## GeIr2O6 (C2/m)
HSE results
calculated VBM–CBM gap: 0.83 eV

## InMnCuSe$_{3}$ (C222$_{1}$)
HSE results
calculated VBM–CBM gap: 1.49 eV

## Zn$_{3}$SeS$_{2}$ (Cc), start: r²SCAN
GW (G₀W₀@r2SCAN) results
calculated VBM–CBM gap: 3.37 eV

## InBa$_{2}$SbTe$_{5}$ (Pnma)
HSE results
calculated VBM–CBM gap: 1.24 eV

## SnMn$_{23}$F$_{48}$ (P1)
r2SCAN+U results
calculated VBM–CBM gap: 3.74 eV

## Mo$_{3}$I$_{8}$ (P2$_{1}$/c)
HSE results
calculated VBM–CBM gap: 2.36 eV

## K$_{2}$ZnSbS$_{4}$H (P$\bar{1}$)
HSE results
calculated VBM–CBM gap: 3.69 eV

## AlAuS$_{2}$ (P3m1)
r²SCAN results
calculated VBM–CBM gap: 1.58 eV

## V$_{3}$SrO$_{9}$ (C222$_{1}$)
r²SCAN results
calculated VBM–CBM gap: 0.78 eV

## MgGeTeO6 (P-31c)
HSE results
calculated VBM–CBM gap: 4.78 eV

## Zn$_{2}$CdO$_{3}$ (Cmc2$_{1}$)
DD-r2SCANH with spin-orbit coupling results
calculated VBM–CBM gap: 2.29 eV

## Nb$_{2}$TaC$_{3}$ (Immm)
r²SCAN results
calculated VBM–CBM gap: 0.00 eV